CsK2ScP2O8 [P-3m1], neutral H interstitial, 28-atom cell by B3PW91 -> theoretical widest gap near the Fermi level 4.897 eV, theoretical gap between filled and empty levels 0.000 eV
HfNb2MoC4 [C2/m], (010) surface, 6.3 Å film by DFT (PBEsol) -> work function 3.99 eV